First-principles data

* α-potassium hydrogen difluoride, O_F, 1 of 16 replaced: r2SCAN (remark: doubtful) largest local magnetic moment (spin contribution) 0.372 μB
* monoclinic AsLiSe2 (C2/m), Li_i[0], 32-site supercell, all Δμ = 0 relative to the elemental phases: PBEsol formation energy E_f -1.03 eV
* cubic BaO6SnSrTi (F-43m): rigid-ion Morse (force field) incompressibility 160 GPa
* trigonal C2SiV (P3m1), Vac_V[0] (site 1 of 2), 32-atom simulation cell: PBEsol (remark: doubtful: the average over energy may be far from the value at the Fermi level itself, and can even change the other way) D(E) averaged from about 0.4 eV below to about 0.4 eV above E_F 0.398 states/eV per atom